Formula & System & Method & Remark & Most stable charge state over the full Ge bandgap [e] \\
\hline
As_Ge at a Ge dangling bond with two Ge and one O back-bonds near the Ge(001)/GeO$_{2}$ interface & in the germanium, 0.8 Å away from interface 1 & HSE06 hybrid DFT & one site in one model; shallow levels aren't counted & 0.00 \\
interstitial O near the Al$_{2}$O$_{3}$/Ge(001) interface & 6.7 Å into the Ge from interface 2, the lower (001) face of Ge against Al2O3, bonded to 2 Ge at charge 0 & TASK & one site in one model; shallow levels aren't counted & 0.00 \\